formula  symmetry  case  method  remark  result
LuVN2  P63/mmc  on the lattice of LuNbN2  DFT (r2SCAN)  -  mean distance to the nearest neighbour 2.243 Å; mean distance from the V site to its 6 nearest neighbours 2.213 Å
lead zirconate  Amm2, No. 38  uniaxial [001] strain of +1.5%, laterally clamped  hybrid DFT (HSE06)  -  mean distance to the nearest neighbour 2.091 Å; shortest distance from Zr to its first shell of neighbours 2.012 Å; longest distance from Zr to its first shell of neighbours 2.250 Å
Mo$_6$Co$_7$ mu phase  -  uniaxial [0001] strain of +2.4%, laterally clamped  DFT (r2SCAN)  -  mean distance to the nearest neighbour 2.489 Å; shortest distance from Co to its first shell of neighbours 2.353 Å; longest distance from Co to its first shell of neighbours 2.856 Å
Ga$_3$Al$_4$P$_6$Sb  R3m, No. 160  using the Ga$_3$Al$_4$P$_6$As cell parameters  DFT (r2SCAN)  -  mean distance to the nearest neighbour 2.352 Å; mean distance from the Sb site to its 4 nearest neighbours 2.525 Å
Ti$_3$Ta$_2$NbGe$_4$  Amm2, No. 38  +2% biaxial strain in (001), no Poisson relaxation  DFT (r2SCAN)  -  mean distance to the nearest neighbour 2.606 Å; shortest distance from Nb to its first shell of neighbours 2.643 Å; longest distance from Nb to its first shell of neighbours 2.770 Å
tetragonal zircon BiVO4  I41/amd  +2.25% uniaxial strain along [001], other dimensions held  hybrid DFT (HSE06)  -  mean distance to the nearest neighbour 1.826 Å; shortest distance from V to its first shell of neighbours 1.711 Å; longest distance from V to its first shell of neighbours 1.711 Å
Rb$_2$CoF$_6$  Fm$\bar{3}$m, No. 225  uniaxial [001] strain of -3.6%, laterally clamped  DFT (r2SCAN)  -  mean distance to the nearest neighbour 2.096 Å; shortest distance from Rb to its first shell of neighbours 2.958 Å; longest distance from Rb to its first shell of neighbours 3.006 Å
RbCo$_3$O$_6$  C2/m, No. 12  +2% biaxial strain in (010), no Poisson relaxation  DFT (PBEsol)  -  mean distance to the nearest neighbour 1.976 Å; shortest distance from O to its first shell of neighbours 1.873 Å; longest distance from O to its first shell of neighbours 1.886 Å
Cd$_2$Mg$_6$S$_5$Te$_3$  P3m1, No. 156  +1% biaxial strain in (0001), no Poisson relaxation  hybrid DFT (HSE06)  -  mean distance to the nearest neighbour 2.562 Å; shortest distance from Mg to its first shell of neighbours 2.441 Å; longest distance from Mg to its first shell of neighbours 2.812 Å
ScRuZn5  P4/mmm  on the lattice of ScRuAl5  DFT (r2SCAN)  -  mean distance to the nearest neighbour 2.621 Å; mean distance from the Zn site to its first shell of neighbours 2.854 Å
Fe5Pt3  I4/mmm  on the lattice of Fe5Co3  DFT (r2SCAN)  -  mean distance to the nearest neighbour 2.433 Å; mean distance from the Pt site to its 8 nearest neighbours 2.467 Å
RhPd$_4$Zn$_5$  P4/mmm, No. 123  uniaxial [001] strain of +3%, laterally clamped  DFT (r2SCAN)  -  mean distance to the nearest neighbour 2.630 Å; shortest distance from Rh to its first shell of neighbours 2.602 Å; longest distance from Rh to its first shell of neighbours 2.602 Å
Pt7NiGe4  C2/m  on the lattice of Co7NiGe4  DFT (PBEsol)  -  mean distance to the nearest neighbour 2.349 Å; mean distance from the Pt site to its first shell of neighbours 2.575 Å
1T-platinum disulfide  -  sheared by +2.25% between the [1$\bar{1}$00] and [0001] axes  HSE06+D3  -  mean distance to the nearest neighbour 2.370 Å; shortest distance from S to its first shell of neighbours 2.370 Å; longest distance from S to its first shell of neighbours 2.372 Å
Ti$_5$Rh  C2/m, No. 12  sheared by +3.38% between the [001] and [010] axes  DFT (r2SCAN)  -  mean distance to the nearest neighbour 2.643 Å; shortest distance from Rh to its first shell of neighbours 2.574 Å; longest distance from Rh to its first shell of neighbours 3.338 Å
Ca$_3$Au$_2$AgTl$_3$  P$\bar{6}$2m, No. 189  +3% biaxial strain in (0001), no Poisson relaxation  DFT (r2SCAN)  -  mean distance to the nearest neighbour 3.072 Å; shortest distance from Ca to its first shell of neighbours 3.199 Å; longest distance from Ca to its first shell of neighbours 3.856 Å
carbon tetrafluoride phase II  -  external pressure of 1 GPa  HSE06+D3  -  mean distance to the nearest neighbour 1.324 Å; shortest distance from F to its first shell of neighbours 1.324 Å; longest distance from F to its first shell of neighbours 1.325 Å
TiV3In2B2  P3m1  on the lattice of TiV3In2C2  DFT (r2SCAN)  -  mean distance to the nearest neighbour 2.273 Å; mean distance from the B site to its 6 nearest neighbours 2.084 Å
Fe2Au5Si  Pbam  on the lattice of Fe2Rh5Si  DFT (r2SCAN)  -  mean distance to the nearest neighbour 2.477 Å; mean distance from the Au site to its first shell of neighbours 2.700 Å
Ba$_4$RhP  C2/m, No. 12  +1.6% biaxial strain in (001), no Poisson relaxation  DFT (r2SCAN)  -  mean distance to the nearest neighbour 3.088 Å; shortest distance from P to its first shell of neighbours 3.146 Å; longest distance from P to its first shell of neighbours 3.169 Å
Zr$_2$InN MAX phase  -  sheared by +4.5% between the [0001] and [1$\bar{1}$00] axes  DFT (r2SCAN)  -  mean distance to the nearest neighbour 2.454 Å; shortest distance from N to its first shell of neighbours 2.249 Å; longest distance from N to its first shell of neighbours 2.298 Å
Fe$_3$Al$_2$Si  P$\bar{3}$m1, No. 164  +2% biaxial strain in (0001), no Poisson relaxation  DFT (PBEsol)  -  mean distance to the nearest neighbour 2.416 Å; shortest distance from Si to its first shell of neighbours 2.428 Å; longest distance from Si to its first shell of neighbours 2.445 Å
MnCoSn$_2$  P6/mmm, No. 191  120° spin structure  DFT (PBEsol)  -  mean distance to the nearest neighbour 2.599 Å
Zr$_2$Nb$_2$Ge$_3$  C2/m, No. 12  +2.25% biaxial strain in (001), no Poisson relaxation  DFT (r2SCAN)  -  mean distance to the nearest neighbour 2.722 Å; shortest distance from Ge to its first shell of neighbours 2.662 Å; longest distance from Ge to its first shell of neighbours 3.039 Å
Mn2FeCoNi2  P3m1  +3% shear strain between [11-20] and [1-100]  DFT (r2SCAN)  -  mean distance to the nearest neighbour 2.428 Å; shortest distance from Co to its first shell of neighbours 2.394 Å; longest distance from Co to its first shell of neighbours 2.941 Å
HgMn$_3$S$_2$Te$_2$  Cm, No. 8  using the HgZn$_3$S$_2$Te$_2$ cell parameters  DFT (PBEsol)  -  mean distance to the nearest neighbour 2.479 Å; mean distance from the Mn site to its 4 nearest neighbours 2.481 Å
BaAuP  I$\bar{4}$m2, No. 119  using the SrAuP cell parameters  DFT (PBEsol)  -  mean distance to the nearest neighbour 2.667 Å; mean distance from the Ba site to its 12 nearest neighbours 3.268 Å
TiMnCo$_6$  P4/mmm, No. 123  +1.5% biaxial strain in (001), no Poisson relaxation  DFT (PBEsol)  doubtful  mean distance to the nearest neighbour 2.437 Å; shortest distance from Co to its first shell of neighbours 2.420 Å; longest distance from Co to its first shell of neighbours 2.539 Å
BaMgAg$_2$V$_2$O$_8$  P$\bar{3}$, No. 147  uniaxial [0001] strain of +1.6%, laterally clamped  hybrid DFT (HSE06)  -  mean distance to the nearest neighbour 1.908 Å; shortest distance from Ag to its first shell of neighbours 2.351 Å; longest distance from Ag to its first shell of neighbours 2.470 Å
CdAl2HfO6  P-6m2  on the lattice of CdGa2HfO6  DFT (r2SCAN)  -  mean distance to the nearest neighbour 2.008 Å; mean distance from the Al site to its 6 nearest neighbours 2.160 Å
Ba$_2$MnSe$_4$  Fmmm, No. 69  uniaxial [100] strain of -3%, laterally clamped  DFT (r2SCAN)  not the ground state  mean distance to the nearest neighbour 2.698 Å; shortest distance from Mn to its first shell of neighbours 2.406 Å; longest distance from Mn to its first shell of neighbours 2.582 Å
Sr2LuFeO6  Fm-3m  +2% biaxial strain in the (001) plane, other dimensions held  DFT (r2SCAN)  not the ground state  mean distance to the nearest neighbour 2.093 Å; shortest distance from Lu to its first shell of neighbours 2.147 Å; longest distance from Lu to its first shell of neighbours 2.180 Å